First-principles data

crystal  space group  method  formation energy [eV atom⁻¹]
Au6GaAl2  C2/c  DFT-r2SCAN  -0.23
orthorhombic AcMoO3  Imma, #74  r2SCAN+U  -2.94
monoclinic RaMn2O4  P2_1/m, #11  r2SCAN+U  -2.32
hexagonal ScZr8  P6/mmm, #191  DFT-r2SCAN  -0.02
triclinic C14H16CdN10O8  P-1, #2  r2SCAN+rVV10  -0.38
tetragonal ZrTiCu2Ge4  P4mm, #99  DFT-r2SCAN  -0.42
lammerite-beta (Cu3(AsO4)2)  P21/c  DFT-r2SCAN  -1.07
monoclinic Na2ZrTeS2  C2/m, #12  DFT-r2SCAN  -1.49